First-principles data

formula; space group; case; functional; remark; result
ScAu₂Zn; Fm-3m; -; HSE06 hybrid DFT; -; "density of states within about 0.2 eV of the Fermi level 0.408 states/eV per atom; mean Fermi velocity 8.701 10⁵ m/s"
Ti4ZrN4; I4/m; -; SevenNet-l3i5 (machine-learned potential); -; "shear modulus (Hill average) 132.2 GPa; Young's modulus (Hill average) 334.7 GPa; elastic constant C11 426.4 GPa; elastic constant C12 134.4 GPa; elastic constant C13 140.3 GPa; elastic constant C33 457.0 GPa"
TaWMo2S8; P3m1; +1% biaxial strain in the (0001) plane; rVV10; -; "density of states within about 0.4 eV of the Fermi level 0.193 states/eV per atom; energy relative to the unstrained cell 2.902 meV/atom; mean in-plane stress, positive in tension 2.475 GPa"
La₂Mn₂O₃Te₂; I4/mmm; -0.8% (100) biaxial strain; DFT (PBEsol); without LO-TO splitting; top optical phonon 427 cm-1